DFT results

AM05 gives Ba$_4$Sr$_4$Ca$_5$ (space group I4/m, #87) a calculated band gap of 0.00 eV.

r2SCAN predicts that Zn incorporated on the Fe sublattice in MnFeSi$_2$ (space group P4/mmm, #123) (site fraction 1/8) has a near-Fermi-level density of states (DOS, window half-width ≈ 0.4 eV) of 0.608 states/eV per atom.

LDA gives Hg substituting for In in Y5Ag2In (space group I4/mcm) (1 in 4) (remark: doubtful: it includes the strain energy of another functional's geometry) a substitution energy of 0.02 eV.

r2SCAN gives In substituting for Ti in NiAs-type TiSe (space group P63/mmc) (1 in 18) an a of 3.446 Å, a c-axis lattice parameter of 6.847 Å, a mean distance between the dopant and its 6 nearest neighbours of 2.855 Å and a relative variation of the volume per atom of 2.618 %.

MACE-MPA-0 (machine-learned potential) gives a neutral vacancy on the Ga sublattice (site 2 of 3) in In$_3$Ga$_5$P$_8$ (space group Amm2, #38) (supercell size: 32 atoms, reference: pure elements) a defect formation enthalpy ΔH$_f$ of 2.64 eV.

HSE06 gives the (100) surface of RbMgSb (space group P4/nmm) (7.3 Å film) a calculated band gap of 1.14 eV.

HSE12s gives In incorporated on the Ga sublattice (2-fold site) in SrNi$_2$Ga$_9$ (space group P6/mmm, #191) (site fraction 1/18) a near-Fermi-level density of states (DOS, window half-width ≈ 0.4 eV) of 0.283 states/eV per atom.

AM05 gives Zn substituting for Al in Ir3RhAl4 (space group I4/mmm) (1 in 16) a near-Fermi-level density of states (DOS, window half-width ≈ 0.4 eV) of 0.241 states/eV per atom.

vdW-DF3-opt1 gives ZrNbTaAu$_2$ (space group Cmcm, #63) a near-Fermi-level density of states (DOS, window half-width ≈ 0.4 eV) of 0.737 states/eV per atom.

HSE06 gives the (10$\bar{1}$1) CeTi$_2$O$_6$ surface (space group P$\bar{3}$1m, #162) (slab thickness = 13.0 Å) an ionisation energy of 8.06 eV.

r2SCAN+SOC gives neutral Ag on the Al site (site 2 of 3) in Ba$_2$Ag$_3$Al$_4$Sn (space group P$\bar{4}$m2, #115) (supercell size: 30 atoms, reference: pure elements) (remark: doubtful: it includes the strain energy of another functional's geometry) a defect formation enthalpy ΔH$_f$ of 0.21 eV.

PET-MAD-S 1.6 (machine-learned potential) predicts that CsRbBr$_2$F$_2$ (space group I4mm, #107) (remark: without LO-TO splitting) has a highest optical phonon frequency at Γ of 291 cm⁻¹.

rev-vdW-DF2 gives Ti$_2$CSb (space group R$\bar{3}$m, #166) a near-Fermi-level density of states (DOS, window half-width ≈ 0.2 eV) of 0.875 states/eV per atom and an average band velocity magnitude at E$_F$ of 3.656 10⁵ m/s.

rev-vdW-DF2 predicts that PdSn (space group Pnma, #62) (remark: doubtful: it includes the strain energy of another functional's geometry) has a ΔE$_f$ of -0.55 eV/atom.

PBEsol predicts that ScTiCo$_4$Ga$_6$ (space group Amm2, #38) has a transverse wave speed c$_T$ in a polycrystalline solid of 2.357 km s⁻¹ and a θ$_D$^el of 328.4 K.

PBEsol gives La5Ag3 (space group P4/mmm) a mean atomic volume of 27.9 Å³ per atom.